First-principles data

Q: What does r²SCAN give for Mg$_4$Co$_7$P$_6$ (Im$\bar{3}$m, no. 229)?
A: The absorption of a small sphere in water (400 to 700 nm) is 14 μm²/μm³ and the absorption of a small sphere in water (700 to 1350 nm) is 3.4 μm²/μm³.

Q: What does r²SCAN give for Sc5RuAl4 (P4/mmm)?
A: The absorption of a small sphere in water (400 to 700 nm) is 13 μm²/μm³ and the absorption of a small sphere in water (700 to 1350 nm) is 3.3 μm²/μm³.

Task: estimate the r²SCAN result for YCu$_2$Ga$_3$ (P6/mmm, no. 191).
Answer: absorption of a small sphere in water (400 to 700 nm) 12 μm²/μm³ and absorption of a small sphere in water (700 to 1350 nm) 4.0 μm²/μm³

Q: What does r²SCAN give for Y$_3$RuIn$_2$ (Cmmm, no. 65)?
A: The absorption of a small sphere in water (400 to 700 nm) is 13 μm²/μm³ and the absorption of a small sphere in water (700 to 1350 nm) is 5.6 μm²/μm³.

Task: estimate the r²SCAN result for NiPt2 (Cmcm).
Answer: absorption of a small sphere in water (400 to 700 nm) 12 μm²/μm³ and absorption of a small sphere in water (700 to 1350 nm) 2.5 μm²/μm³

Task: estimate the r²SCAN result for Ca2Pt2In (Immm).
Answer: absorption of a small sphere in water (400 to 700 nm) 24 μm²/μm³ and absorption of a small sphere in water (700 to 1350 nm) 9.2 μm²/μm³

Q: What does r²SCAN give for MoNiGa (Imma, no. 74)?
A: The absorption of a small sphere in water (400 to 700 nm) is 12 μm²/μm³ and the absorption of a small sphere in water (700 to 1350 nm) is 3.7 μm²/μm³.

Task: estimate the r²SCAN result for Cr$_2$Al (P$\bar{3}$m1, no. 164).
Answer: absorption of a small sphere in water (400 to 700 nm) 9.7 μm²/μm³ and absorption of a small sphere in water (700 to 1350 nm) 2.8 μm²/μm³

Q: What does r²SCAN give for FeRh4PdGa2 (P4/mmm)?
A: The absorption of a small sphere in water (400 to 700 nm) is 11 μm²/μm³ and the absorption of a small sphere in water (700 to 1350 nm) is 3.4 μm²/μm³.

Q: What does r²SCAN+rVV10 give for 1T-tantalum diselenide (P$\bar{3}$m1, no. 164)?
A: The absorption of a small sphere in water (400 to 700 nm) is 24 μm²/μm³ and the absorption of a small sphere in water (700 to 1350 nm) is 5.9 μm²/μm³.

Task: estimate the r²SCAN result for MnAl$_2$ (Cmmm, no. 65).
Answer: absorption of a small sphere in water (400 to 700 nm) 12 μm²/μm³ and absorption of a small sphere in water (700 to 1350 nm) 3.5 μm²/μm³

Task: estimate the r²SCAN result for TaNb$_2$ (I4/mmm, no. 139).
Answer: absorption of a small sphere in water (400 to 700 nm) 14 μm²/μm³ and absorption of a small sphere in water (700 to 1350 nm) 4.4 μm²/μm³